Computed values

According to HSE, substitutional Al on the Hf site complexed with a Cu interstitial in monoclinic HfO2 (energetically preferred configuration in each charge state) (remark: the supercell may bias an open shell's anisotropy; not checked against measurements) has a lowest principal elastic dipole moment at charge +1 and EF = Ev (positive sign: defect expands the lattice) of -7.0 eV, an intermediate principal double-force moment of the defect (elastic dipole, positive = expansive), charge +1, Fermi level at the top of the valence band of 2.9 eV and an elastic dipole tensor, max. principal value (q = +1, EF at VBM, > 0 for expansion) of 4.4 eV. At the HSE level, substitutional As on the Si site complexed with substitutional S on the O site in quartz (SiO2) (#154) (energetically preferred configuration in each charge state) (remark: not checked against measurements) shows a lowest principal elastic dipole moment at charge +1 and EF = Ev (positive sign: defect expands the lattice) of -1.5 eV, an intermediate principal double-force moment of the defect (elastic dipole, positive = expansive), charge +1, Fermi level at the top of the valence band of 1.4 eV and an elastic dipole tensor, max. principal value (q = +1, EF at VBM, > 0 for expansion) of 7.8 eV.